First-principles data

Formula & Case & Theory & Remark & Result \\
\hline
atomic O adsorbed on GaN(0001), with three F for every four top Ga atoms & coverage 0.95 per nm² & r2SCAN+rVV10 & the slab has an unscreened polarization field; a bond of the surface opens & distortion energy of the surface on adsorption 1.40 eV; interaction energy of the strained adsorbate and surface in the distortion/interaction analysis -4.32 eV; non-local dispersion part of the adsorption energy -0.14 eV; ΔZPE of adsorption 0.08 eV; maximum adsorbate vibrational wavenumber (harmonic approximation) 833 cm^-1 \\
TaF5 adsorbed on α-cristobalite SiO2(101) with 2.4 OSiMe3 and 2.4 OH per nm² & coverage 0.61 per nm², intact & r2SCAN+rVV10 & distant slab atoms move, so it may depend on the cell's size; one of several forms of this termination & distortion energy of the surface on adsorption 0.47 eV; adsorbate contribution to the deformation energy 0.42 eV; interaction energy of the strained adsorbate and surface in the distortion/interaction analysis -2.10 eV; non-local dispersion part of the adsorption energy -0.44 eV; ΔZPE of adsorption 0.02 eV; maximum adsorbate vibrational wavenumber (harmonic approximation) 735 cm^-1 \\